Computed values

zinc-blende GaAs (F-43m), C on As's site next to Ga on As's site, charge +1, Cs symmetry
functional: DFT-r2SCAN
remark: the structure may be metastable in r2SCAN; the ground state's spin is unsure
mean bond length d_C–Ga from the defect C to its 4 nearest Ga atoms (64-atom host supercell, 1×1×1 k-mesh): 2.038 Å
net integrated spin magnetization: 0 μ_B